We ran r2SCAN+rVV10 on the etch step (*Ge)2(*SiH)Ge• + ClF3(g) → (*Ge)2(*SiH)GeF + ClF2(g) (the dangling bond taking F from ClF3) on H-terminated Si0.5Ge0.5(100)-(2×1) with one H per dimer atom (simulation box with 1.22 nm² in-plane area) (remark: not checked against measurements; one random arrangement of the alloy; other bonds change too) and found that its energy change on forming the adsorbed products from the separated reactants is -5.11 eV.
We ran HSE06 on r2SCAN+rVV10 geometries on Ba:Hf0.5Zr0.5O2 in the antipolar Pbca phase, 6.25 cation% Ba, with compensating V_O on 3.12% of O sites (epitaxially strained to the (001) plane of the polar phase at 0% biaxial strain, in its own lowest-energy orientation, single Hf15Zr15Ba2O62 SQS) (remark: not checked against measurements) and found that its calculated energy gap (counting any defect levels) is 5.50 eV.
We ran r2SCAN+rVV10 on the reaction O-H* + GeF4 → O-GeF3* + HF (first ligand exchange) on (101) face of α-cristobalite (SiO2) bearing 4.9 single silanols (≡Si–OH) per square nanometre (simulation box cross-sectional area: 1.63 nm2) and found that its Ge–O interatomic distance for the new bond in the product structure is 1.71 Å and its H–O interatomic distance for the new bond in the product structure is 0.97 Å.
When the etch step (*C)2(*CH)CH + HCl(g) → (*C)(*CH)CHCl + *CH (HCl breaking the C-C back bond) on (2×1)-reconstructed diamond(100) surface, each dimer carbon bonded to a single H (simulation box with 1.01 nm² in-plane area) is calculated with r2SCAN+rVV10, the interatomic distance between the newly bonded C and Cl atoms in the product is 1.84 Å and the interatomic distance between the newly bonded C and H atoms in the product is 1.05 Å.
When an O vacancy with added F near the interface of SiO2 on the (001) surface of Si (model 3) (Si side of interface 1, d = 0.3 Å) is calculated with r2SCAN (remark: one site in one model; shallow levels aren't counted), the stable charge state at the Si VBM is 1 e and the stable defect charge at the n-type limit of the Si gap (E_F = E_CBM) is -1 e.
We ran HSE06 on r2SCAN+rVV10 geometries on a proton attached to N at the 180° (21-30) domain boundary in wurtzite-type AlN (IDB*-type boundary kinked every 2½ cells, advancing by displacement of its kinks, defect in the +1 charge state, 123 Å² of wall per defect) (remark: not checked against measurements) and found that its energy barrier for moving the defect-free domain wall over the same wall area is 1.497 eV.
We ran PBE0-D3(BJ)/SMD//B3LYP-D4 on OH⁻ attack on a SiF3-OSiF3 cluster representing SiO2 with Si–O bond rupture in aqueous medium (associative pathway, 3 additional explicit waters, etchant concentration 1 mol/L) (remark: this method missed its lab check) and found that its ΔG‡(25 °C, largest rise from reactants or any earlier minimum) is 43.7 kJ mol⁻¹ and its log10 of the per-bond transition state theory rate in s⁻¹ at 25 °C in 1 M etchant is 5.1.
We ran ωB97M-V//ωB97X-D3(BJ) on the gas-phase dissociative ionization e⁻ + Cu(nacnac)(NCMe) → Cu(nacnac) + MeCN⁺ + 2 e⁻ (NCMe: acetonitrile, nacnac: N,N'-dimethyl-2,4-pentanediiminato) (remark: not checked against measurements) and found that its thermochemical onset at 0 K is 12.69 eV.
We ran r2SCAN on Si incorporated on the Sn sublattice in tetragonal rutile SnO2 (charge 0, D2h symmetry, atom: the defect's Si, with 6 O as neighbours) and found that its ω_E (stiffest axis, all other atoms clamped) is 467 cm⁻¹, its middle principal Einstein frequency of the atom with the rest of the lattice held fixed is 414 cm⁻¹ and its Einstein-oscillator wavenumber ν̃_E for one atom vibrating along its axis of smallest force constant in an otherwise rigid lattice is 369 cm⁻¹.
We ran optB88-vdW//rev-vdW-DF2 on the surface reaction RhCl(PF3)2(ads) → RhCl(PF3)(ads) + PF3(ads) on NH-covered Rh(211) (7.9 NH per nm²) (slab area 1.78 × 10⁻¹⁴ cm² per cell) (remark: the same calculation in rev-vdW-DF2 missed its lab check on clean surfaces' barriers; an adsorbed state may be short-lived; it may split as it lands; the saddle has no imaginary mode on a rigid slab) and found that its forward barrier E_a,fwd, referenced to the adsorbed reactant is 0.11 eV.
We ran r2SCAN+rVV10 on the band of the Ge-Cl stretch of Cl bonded to Ge (one mode per cell) at the reacting site after the step SiH2Cl2(g) → SiH2Cl* + Cl* (at two bonded surface atoms (bare Ge and bare Ge)) on otherwise H-covered Si(110) (1.3 nm² cell) (remark: not checked against measurements; the product may have lower forms; less sure, as it couples to atoms that were held) and found that its infrared intensity I_⊥ (per cell, field perpendicular to the surface plane) is 6.0 km/mol.
When interstitial Mn in ordered Ga0.25Al0.75P (space group P-43m) (alloy with ordered site occupancies) is calculated with HSE06 (remark: a lower state may be missing; this method missed its lab check on levels), the no-phonon line energy for hole trapping by the defect in charge state +1 is 1.44 eV, the reorganization energy for hole capture by the q = +1 defect is 0.15 eV, the average phonon energy for hole capture in charge state +1 is 43 meV, the lower limit on the Huang–Rhys factor for hole capture by a center of charge +1 is 3.4, the classical nonradiative hole-trapping barrier (defect charge +1 before capture) is 2.86 eV and the photoluminescence peak energy for radiative recombination of a valence-band hole with the defect in charge state +1 is 1.29 eV.